{"formula": "tetragonal La4BiSb", "sg": "I4mm, no. 107", "case": "neutral antimony vacancy, 30 atoms per supercell", "xc": "PBE+D3(BJ)", "density of states within about 0.4 eV of the Fermi energy [states/eV per atom]": 1.200}